DFT results

Compound & Space group & Case & Method & Work function [eV] \\
\hline
MoPt5 & Cmmm & (100) surface, 7.8 Å film & DFT (PBEsol) & 5.4 \\